First-principles data

intermediate of the gas-phase protolysis Ru(CH2CHCH2)2(cod) + HCl → Ru(CH2CHCH2)(cod)Cl + CH3CHCH2, singlet, whose only reacting bonds are the old Ru-C and the new H-C; cod: 1,5-cyclooctadiene; ωB97X-D3(BJ); entropy at 298 K and 1 bar relative to the separated reactants: -133.1 J/(mol K); Ru-H distance (additional bond between the two reactants): 1.92 Å; Ru-H Mayer bond order (additional bond between the two reactants): 0.21; total Hirshfeld charge on the first reactant's atoms: 0.55 e
encounter complex in the gas-phase protolytic reaction of AlH(CH3)Cl with HCl yielding AlHCl2 and CH4, 2S+1 = 1; ωB97X-D3(BJ); entropy at 298 K and 1 bar relative to the separated reactants: -119.8 J/(mol K); total Hirshfeld charge on the first reactant's atoms: -0.21 e
post-reaction complex for the gas-phase ligand metathesis TaF5 + SiCl(CH3)3 → TaClF4 + SiF(CH3)3, 2S+1 = 1; ωB97X-D3(BJ); entropy at 298 K and 1 bar relative to the separated reactants: -151.2 J/(mol K); total Hirshfeld charge on the first reactant's atoms: -0.13 e
product complex for the gas-phase abstraction reaction Al(CH3)3 + O → Al(CH2)(CH3)2 + OH, S = 1; ωB97X-D3(BJ); entropy at 298 K and 1 bar relative to the separated reactants: -87.9 J/(mol K); Al-O distance (additional bond between the two reactants): 1.72 Å; Al-O Mayer bond order (additional bond between the two reactants): 1.16; total Hirshfeld charge on the first reactant's atoms: 0.42 e; net spin population on the first reactant's atoms: 1.96
pre-reaction complex of the gas-phase ligand exchange SnCl2 + SiH(CH3)3 → SnHCl + SiCl(CH3)3, 2S+1 = 1; ωB97X-D3(BJ); entropy at 298 K and 1 bar relative to the separated reactants: -145.8 J/(mol K); total Hirshfeld charge on the first reactant's atoms: -0.10 e
encounter complex in the gas-phase protolytic reaction of NiCl2 with HBr yielding NiBrCl and HCl, S = 1; ωB97X-D3(BJ); entropy at 298 K and 1 bar relative to the separated reactants: -104.0 J/(mol K); total Hirshfeld charge on the first reactant's atoms: -0.25 e; net spin population on the first reactant's atoms: 1.93
post-reaction complex for the gas-phase ligand metathesis NbF5 + GeH4 → NbHF4 + GeH3F, 2S+1 = 1; ωB97X-D3(BJ); entropy at 298 K and 1 bar relative to the separated reactants: -123.3 J/(mol K); total Hirshfeld charge on the first reactant's atoms: -0.22 e
product complex of the gas-phase ligand exchange MoO2F2 + Al(N(CH3)2)3 → MoO2(N(CH3)2)F + Al(N(CH3)2)2F, 2S+1 = 1; ωB97X-D3(BJ); entropy at 298 K and 1 bar relative to the separated reactants: -178.3 J/(mol K); Mo-N distance (additional bond between the two reactants): 2.10 Å; Mo-N Mayer bond order (additional bond between the two reactants): 0.64; F-Al distance (additional bond between the two reactants): 1.72 Å; F-Al Mayer bond order (additional bond between the two reactants): 0.81; total Hirshfeld charge on the first reactant's atoms: -0.35 e
reactant complex of the gas-phase abstraction Mo(PhEt)2 + CH3 → Mo(cyclo[C(CH2CH2)CHCHCHCHCH])(PhEt) + CH4, doublet; PhEt: ethylbenzene; ωB97X-D3(BJ); entropy at 298 K and 1 bar relative to the separated reactants: -96.5 J/(mol K); total Hirshfeld charge on the first reactant's atoms: 0.00 e; net spin population on the first reactant's atoms: 0.02
product complex (PC) for the abstraction RhF6(g) + GeH3(g) → RhF5(g) + GeH3F(g), S = 1; ωB97X-D3(BJ); entropy at 298 K and 1 bar relative to the separated reactants: -133.5 J/(mol K); total Hirshfeld charge on the first reactant's atoms: -0.38 e; net spin population on the first reactant's atoms: 2.00
intermediate of the gas-phase ligand exchange Pt(acac)2 + BCl3 → Pt(acac)Cl + BCl2OC(CH3)(CHC(CH3)(O)), singlet, with both the old and the new bonds; acac: acetylacetonate; ωB97X-D3(BJ); entropy at 298 K and 1 bar relative to the separated reactants: -168.1 J/(mol K); total Hirshfeld charge on the first reactant's atoms: 0.27 e
product complex of the gas-phase oxygen transfer NbHCp2 + N2O → NbH(O)Cp2 + N2, S = 1; ωB97X-D3(BJ); entropy at 298 K and 1 bar relative to the separated reactants: -102.8 J/(mol K); total Hirshfeld charge on the first reactant's atoms: 0.31 e; net spin population on the first reactant's atoms: 0.99